Formula & Symmetry & Theory & Bulk modulus [GPa] \\
\hline
monoclinic Pb$_4$S$_2$SeTe & Cm, no. 8 & PET-OMAD-S (machine-learned potential) & 48 \\
rhombohedral Al$_5$N$_2$P$_3$ & R3m, no. 160 & PBEsol & 107 \\
trigonal C$_4$Si$_2$TaW & P3m1, no. 156 & PET-OMAD-S (machine-learned potential) & 218 \\
tetragonal intermetallic Y$_4$RuNi$_3$ & P4/mmm, no. 123 & PET-OMat-S (machine-learned potential) & 87 \\
MoNi4 & R-3m & MACE-MPA-0 (machine-learned potential) & 215 \\
HgInAlTe4 & I-4 & HISS+SOC & 30 \\
rhombohedral Pb$_2$S$_3$SeSn$_2$ & R$\bar{3}$m, no. 166 & PBEsol & 59 \\
tetragonal barium palladium tin silicide (BaPdSnSi$_2$) & I4mm, no. 107 & PET-OMAD-S (machine-learned potential) & 74 \\
HgMg2S2Se & R3m & PBEsol & 54 \\
hexagonal yttrium tungsten boride (YWB$_4$) & P6/mmm, no. 191 & PET-OMat-S (machine-learned potential) & 240 \\
trigonal scandium vanadium phosphide (Sc$_3$VP$_4$) & P3m1, no. 156 & PET-OMat-S (machine-learned potential) & 102 \\
tetragonal intermetallic PdNiSn$_2$ & P4/mmm, no. 123 & PBEsol & 122 \\
orthorhombic BrCl$_5$GeKTl & Imm2, no. 44 & rev-vdW-DF2 & 19 \\
PbSi5C6 & P31m & PET-MAD-S 1.6 (machine-learned potential) & 200 \\
cubic copper yttrium nitride (CuY$_3$N) & Pm$\bar{3}$m, no. 221 & r2SCAN & 88 \\
cubic lithium magnesium zinc arsenide (Li$_4$Mg$_3$ZnAs$_4$) & P$\bar{4}$3m, no. 215 & PET-MAD-S 1.6 (machine-learned potential) & 52 \\